BiCs2SbTe4 in Pm, superlattice with 1/1 periodicity / HSE06 hybrid DFT / average distance d_avg from Sb to the 6 nearest atoms 3.099 Å / average distance d_avg from Bi to the 6 nearest atoms 3.159 Å